PBEsol run on Hg2Rh4Sc3H in #139 finished: enthalpy of formation = -0.63 eV per atom
r²SCAN run on Mg2FeTi3N6 in Pmma finished: enthalpy of formation = -1.34 eV per atom
r²SCAN run on MoVTiN3 in #11 finished: enthalpy of formation = -1.19 eV per atom
r²SCAN run on TiTaReAg in P4/nmm finished: enthalpy of formation = -0.29 eV per atom
r²SCAN run on Ga2Zn7Ge3O16 in #3 finished: enthalpy of formation = -1.81 eV per atom
r2SCAN+rVV10 run on Sn12Pt11ZnTe12 in #1 finished: enthalpy of formation = -0.52 eV per atom
HSE06 run on La2LiAsO6 in #148 finished: enthalpy of formation = -2.70 eV per atom
r²SCAN run on Al2OsFeTa2 in #11 finished: enthalpy of formation = -0.41 eV per atom
rev-vdW-DF2 run on Pm4C2O in #166 finished: enthalpy of formation = -1.05 eV per atom
r²SCAN run on Al2Cu3 in #139 finished: enthalpy of formation = -0.22 eV per atom [observed: Al2Cu3 (phase not stated): formation enthalpy = -26.2 kcal/mol (298 K)]
HSE06 run on Sc4Ni5Mg10O21 in #12 finished: enthalpy of formation = -2.66 eV per atom
r²SCAN run on Nb3YO6 in #167 finished: enthalpy of formation = -3.00 eV per atom
r2SCAN+rVV10 run on Nb2HgS4 in #166 finished: enthalpy of formation = -1.05 eV per atom
r²SCAN run on CoFe4MnSb4 in #82 finished: enthalpy of formation = 0.10 eV per atom
r2SCAN+D4 run on Zn2FeRuP4O14 in #2 finished: enthalpy of formation = -2.03 eV per atom
r²SCAN run on BaB4C2N2 in Cmce finished: enthalpy of formation = -0.80 eV per atom